Calculated properties

[r²SCAN] NbN [Fm-3m, #225], fully relaxed (111)[11-2] shear deformation (remark: not checked against measurements; in r2SCAN the structure is unstable, or nearly so, even before it's strained; earlier instabilities weren't tested): critical engineering shear strain at the stress peak = 9.4 %